1. Hf4Co7Ge6 [Im-3m], V substituting for Co (6-fold site), 1 in 14: DFT-LDA (remark: doubtful: it includes the strain energy of another functional's geometry) substitutional energy 0.51 eV
2. strontium palladium nickel arsenide (Sr$_2$PdNiAs$_4$) [Pm], silver on the palladium site (AgPd), 1 out of 4: GGA-PBEsol lattice parameter a 4.382 Å, b 4.548 Å, lattice parameter c 8.570 Å, mean distance between the dopant and its 5 nearest neighbours 2.614 Å, change in average atomic volume 0.830 %
3. tin ditelluride (SnTe$_2$) [P$\bar{3}$m1], (0001) face, 5.7 Å thin film: MS-PBEl (remark: doubtful: the gap is so narrow that the bands may be crossed or inverted) calculated minimum direct energy gap 0.394 eV
4. FePd3 [P63/mmc], neutral B interstitial, 24-atom cell: r²SCAN largest displacement of a host atom 0.121 Å